Q: What does r2SCAN give for Hf7TaC6N2 (space group Cm)?
A: The average DOS within approximately ±0.4 eV of the Fermi level is 0.200 states/eV per atom.

Q: What does MACE-MPA-0 (machine-learned potential) give for Zr3Pd2In (space group P4/mmm) (remark: without LO-TO splitting)?
A: The highest optical phonon frequency at Γ is 174 cm⁻¹.

Q: What does r2SCAN give for Ge(Sn)⁰ (next to 2 Ge and 2 Sn) in ordered Sn0.375Si0.125Ge0.5 (space group Amm2) (32 atoms per supercell, pure elements as reference)?
A: The E_form is -0.2 eV.

Q: What does HISS give for the AuCu4 (110) surface (space group I4/m) (16.5 Å slab) (remark: doubtful: it includes the strain energy of another functional's geometry)?
A: The surface formation energy is 1.4 J/m2.
Experimentally, Cu0.8Au0.2 (alloy) has a mean surface energy of 1.16 J/m² (1123 K).

Task: estimate the r2SCAN result for Sc2WBiO8 (space group Cmmm).
Answer: average DOS within approximately ±0.4 eV of the Fermi level 0.111 states/eV per atom

Task: estimate the WC result for the MnCo3Al4 (110) surface (space group P4/mmm) (4.0 Å slab).
Answer: total magnetic moment per atom 0.5 Bohr magnetons per atom

Q: What does PBEsol give for In(i)⁰ in RaIn2P2 (space group P63/mmc) (30 atoms per supercell) (remark: doubtful)?
A: The total spin magnetic moment of the cell is 0.304 μB and the highest spin moment of any atom is 0.006 μB.

Task: estimate the r2SCAN result for Ge substituting for V (site 1 of 2) in monoclinic InVO4 (space group C2/m) (1 in 4).
Answer: calculated largest energy gap near the Fermi level 3.007 eV and calculated ε(lowest unoccupied) − ε(highest occupied) 0.351 eV

Task: estimate the r²SCAN+SOC result for Rh(Al) in A15 Nb3Al (1/8 substitution).
Answer: ΔE_sub -0.6 eV

Task: estimate the N12 result for the Sc3Ru2IrAl3 (10-10) surface (space group P-62m) (17.6 Å slab).
Answer: average DOS within approximately ±0.2 eV of the Fermi level 0.615 states/eV per atom

Task: estimate the r²SCAN+SOC result for Vac(Hf)⁰ (site 2 of 3) in Hf6NbC7 (space group R-3m) (42 atoms per supercell).
Answer: average DOS within approximately ±0.4 eV of the Fermi level 0.258 states/eV per atom

Task: estimate the PBEsol result for Te(Se) in FeRhSe2 (space group P-4m2) (doped with 25% tellurium).
Answer: average DOS within approximately ±0.4 eV of the Fermi level 0.692 states/eV per atom

Task: estimate the BEEF-vdW result for Al(Ge) in Zr4AuGe (space group P4/mcc) (1/4 substitution).
Answer: average DOS within approximately ±0.4 eV of the Fermi level 1.053 states/eV per atom

Q: What does r2SCAN give for ordered Hf0.25Zr0.25Ti0.5NiSi (space group Cm)?
A: The average DOS within approximately ±0.4 eV of the Fermi level is 0.596 states/eV per atom and the ΔE_mix vs. Amm2 HfTiNi2Si2 and Amm2 ZrTiNi2Si2 is 0.302 meV per atom.

Q: What does r²SCAN+D3(BJ) give for Bi(S) (site 2 of 2) in SiS2 (space group P21/c) (1/24 substitution)?
A: The total spin magnetic moment of the cell is 1 μB and the highest spin moment of any atom is 0.321 μB.

Task: estimate the PBEsol result for Cr(Nb) (4-fold site) in Nb5Si3 (space group Fmmm) (1/20 substitution).
Answer: average DOS within approximately ±0.4 eV of the Fermi level 0.450 states/eV per atom, spin polarization near the Fermi level 7.69 %, total spin magnetic moment of the cell 1.438 μB and highest spin moment of any atom 1.415 μB

Task: estimate the r2SCAN result for the (010) surface of Cd3HgSeTe3 (space group Cm) (6.8 Å film).
Answer: E_vac − E_VBM 5.5 eV

Task: estimate the SevenNet-0 (machine-learned potential) result for GaAlSe3 (space group R3c).
Answer: K_0 73 GPa

Task: estimate the PBEsol result for CoPdAs6 (space group C2/m).
Answer: unit-cell parameter a 11.78 Å, lattice constant b 8.360 Å, unit cell dimension c 8.397 Å, ρ_calc 6.926 g/cm3, mean NN distance 2.359 Å and lattice parameter β (conventional cell) 134.5 degrees

Task: estimate the r²SCAN+D3(BJ)-ATM result for the Rh2PdSi2 (100) surface (space group P4/mbm) (13.8 Å slab) (remark: doubtful: it includes the strain energy of another functional's geometry).
Answer: surface formation energy 2.4 J/m2

Q: What does PBEsol give for Nb7Ir6 (space group R-3m)?
A: The lowest zone-center optical phonon frequency (negative if imaginary) is 12.82 cm⁻¹.

Q: What does LDA give for the (100) surface of Ag2Zn3Ga2 (space group C2/m) (4.3 Å film)?
A: The calculated band-gap energy is 0.0 eV.

Q: What does MACE-MPA-0 (machine-learned potential) give for MnZnF4 (space group P21/c) (remark: not the ground state)?
A: The modulus of rigidity (Hill average) is 31.42 GPa, the modulus of elasticity (Hill average) is 84.34 GPa, the polycrystalline Poisson's ratio ν (Hill average) is 0.342, the aggregate compressional wave velocity V_P is 5.642 km/s, the transverse acoustic velocity v_T in polycrystalline form is 2.763 km/s and the θ_D^el is 390.9 K.

Task: estimate the vdW-DF3-opt1 result for Mo(Ru)⁰ in Nb2MoRu (space group P4/mmm) (32 atoms per supercell, pure elements as reference) (remark: doubtful: it includes the strain energy of another functional's geometry).
Answer: E_form 0.2 eV